Ga2O4Zn (space group Cmcm), at the lattice parameters of ZnAl2O4 by HISS => calculated lowest direct band-gap energy E_dir 6.199 eV
CuPtY2 (space group Fm-3m) by PET-OMAD-S (machine-learned potential) => modulus of rigidity (Hill average) 40.48 GPa, isotropic Young's modulus in the Voigt–Reuss–Hill (VRH) scheme 106.9 GPa, second-order elastic constant C11 145.3 GPa, second-order elastic constant C12 75.80 GPa, second-order elastic constant C44 44.81 GPa, Hill-averaged Poisson ratio 0.320
S6Sn3Te2Ti (space group P3m1), -3% [11-20] uniaxial strain by r2SCAN+D3(BJ) => V/N 23.9 Å³ per atom
Ag2O6SnTe (space group R3) by r2SCAN+D3(BJ)-ATM => E_f -1.05 eV/atom